Computed values

r2SCAN meta-GGA gives the H-F pair ($\mathrm{H_{i}}$–$\mathrm{F_{O}}$) in monoclinic hafnium oxide [P2$_{1}$/c] (oxygen site having 3 hafnium neighbours, mean distance 2.08 Å, excess of spin-up over spin-down worth 1 μB at charge -1 and 0 μB at charge -2, charge -2 relaxed to a metastable form) (remark: one charge is never the lowest (negative U); one charge would lose its carrier to a band; such energies were too low in their lab check) a vertical photoionization energy (electron release from charge -2) of 0.36 eV.